Simulation summary

Crystal  Symmetry  Case  Theory  Remark  Result
Ca2PtAs2  C2/m  -  r2SCAN-L  doubtful: it includes the strain energy of another functional's geometry  energy of formation -1.05 eV per atom
HfZr3Cl8  Cm  -  optB88-vdW  doubtful: it includes the strain energy of another functional's geometry  energy of mixing from ZrCl2 and HfCl2 in the Fmm2 structure -0.255 meV/atom
K2AuCoO4  Amm2  (010) surface, 6.6 Å film  HISS  -  largest spin moment on one atom 1.779 μB
Ta2O5  Cmcm  neutral missing O atom (V_{O}) (site 2 of 3), 42-atom cell  DFT (r2SCAN)  -  mean outward shift of the defect site's first shell of neighbours 0.291 Å; largest shift of a host atom 1.204 Å
MnAu2Sn6  Immm  -  MACE-MPA-0 (machine-learned potential)  doubtful: it relaxed to a cell whose proportions differ from the given one's by over 8%  lowest optical phonon at the zone centre (negative if imaginary) 33.63 cm⁻¹
La2TaNbO8  Cm  -  DFT (r2SCAN)  -  energy of mixing from LaTaO4 and LaNbO4 in the Cmc21 structure 0.490 meV/atom
AuAg2In  I-4m2  Sn incorporated on the In sublattice (Sn_{In}), 1 in 8  DFT (PBEsol)  -  substitution energy 0.17 eV
Al4PAs3  Pm  neutral missing As atom (V_{As}) (site 3 of 3), 32-atom cell  hybrid DFT (HSE06)  -  calculated widest gap near the Fermi level 0.915 eV; calculated gap between filled and empty levels 0.644 eV; net spin moment of the cell 1 μB; largest spin moment on one atom 0.071 μB